{"compound": "Hf4S2Se5Te", "space_group": "P3m1", "method": "HSEsol", "density of states within about 0.4 eV of the Fermi level [states/eV per atom]": 0.103}
{"compound": "GaGe2Sb", "space_group": "I-42d", "system": "Ga_Ge^{0}, 32-atom cell", "method": "optB88-vdW", "density of states within about 0.4 eV of the Fermi level [states/eV per atom]": 0.138}
{"compound": "La6CuSe5", "space_group": "C2/m", "method": "HSEsol", "density of states within about 0.4 eV of the Fermi level [states/eV per atom]": 0.478}
{"compound": "CaLaAl2Si2", "space_group": "P-3m1", "method": "LDA+SOC", "density of states within about 0.4 eV of the Fermi level [states/eV per atom]": 0.439}
{"compound": "CaGeN", "space_group": "P4/nmm", "method": "DFT (LDA)", "density of states within about 0.4 eV of the Fermi level [states/eV per atom]": 0.176}
{"compound": "SrCa5Zn6", "space_group": "Cmmm", "method": "HSE12", "density of states within about 0.4 eV of the Fermi level [states/eV per atom]": 0.515}
{"compound": "MgPd2Sb", "space_group": "Fm-3m", "system": "Sn substituting for Sb, 1 in 8", "method": "optB88-vdW", "density of states within about 0.4 eV of the Fermi level [states/eV per atom]": 0.323}
{"compound": "YPt5Pd2", "space_group": "Pbam", "system": "Au substituting for Pd, 1 in 8", "method": "mBEEF", "density of states within about 0.4 eV of the Fermi level [states/eV per atom]": 0.966}
{"compound": "ω-Ti", "method": "DFT (r2SCAN)", "density of states within about 0.4 eV of the Fermi level [states/eV per atom]": 1.032}
{"compound": "Pt4Pd5Ge4", "space_group": "I4/m", "method": "DFT (r2SCAN)", "density of states within about 0.4 eV of the Fermi level [states/eV per atom]": 0.317}
{"compound": "PuIr2", "space_group": "Fd-3m", "system": "Zr substituting for Pu, 1 in 8", "method": "DFT (PBEsol)", "density of states within about 0.4 eV of the Fermi level [states/eV per atom]": 1.996, "spin polarisation near the Fermi level [%]": 67.05, "net spin moment of the cell [μB]": 33.77, "largest spin moment on one atom [μB]": 4.749}
{"compound": "LaNiSiN", "space_group": "P4/nmm", "method": "HSEsol", "density of states within about 0.4 eV of the Fermi level [states/eV per atom]": 0.334}
{"compound": "In3As2Sb", "space_group": "P-3m1", "system": "neutral Cu interstitial, 24-atom cell", "method": "DFT (r2SCAN)", "density of states within about 0.4 eV of the Fermi level [states/eV per atom]": 0.408}
{"compound": "A15 Nb3Ge", "method": "LAK", "density of states within about 0.4 eV of the Fermi level [states/eV per atom]": 1.027}
{"compound": "Ni3C", "space_group": "R-3c", "system": "N_C, 1 in 8", "method": "r2SCAN+rVV10", "density of states within about 0.4 eV of the Fermi level [states/eV per atom]": 0.589}
{"compound": "TiHg2Cd", "space_group": "P4/mmm", "method": "DFT (r2SCAN)", "density of states within about 0.4 eV of the Fermi level [states/eV per atom]": 0.576, "spin polarisation near the Fermi level [%]": -6.77, "largest spin moment on one atom [μB]": 1.379}
{"compound": "Pd3Cu4", "space_group": "R-3", "system": "Ag_Cu (next to 8 Cu), 1 in 16", "method": "GAM", "remark": "doubtful", "density of states within about 0.4 eV of the Fermi level [states/eV per atom]": 0.396}
{"compound": "Pt2Al3", "space_group": "P-3m1", "system": "Y_Pt, 1 in 12", "method": "hybrid DFT (HSE06)", "density of states within about 0.4 eV of the Fermi level [states/eV per atom]": 0.148}
{"compound": "Ca2Ni4AlSi3", "space_group": "C222", "system": "Pb_Si (4-fold site), 1 in 9", "method": "OFR2", "density of states within about 0.4 eV of the Fermi level [states/eV per atom]": 0.615}
{"compound": "BaRhZn2", "space_group": "R3m", "system": "Co_Rh, 1 in 8", "method": "DFT (LDA)", "density of states within about 0.4 eV of the Fermi level [states/eV per atom]": 0.564}
{"compound": "V5B2Ge", "space_group": "Fmmm", "system": "Zn_Ge, 1 in 4", "method": "DFT (r2SCAN)", "density of states within about 0.4 eV of the Fermi level [states/eV per atom]": 0.512}
{"compound": "Mn11Si5", "space_group": "Pm-3m", "method": "DFT (PBEsol)", "remark": "doubtful", "density of states within about 0.4 eV of the Fermi level [states/eV per atom]": 1.003, "spin polarisation near the Fermi level [%]": 54.70, "largest spin moment on one atom [μB]": 2.182}
{"compound": "CaPtSi", "space_group": "P213", "method": "DFT (LDA)", "density of states within about 0.4 eV of the Fermi level [states/eV per atom]": 0.314}
{"compound": "Zn3Al", "space_group": "P4/mmm", "system": "Ni substituting for Zn (next to 4 Al and 8 Zn), 1 in 24", "method": "DFT (PBEsol)", "density of states within about 0.4 eV of the Fermi level [states/eV per atom]": 0.284}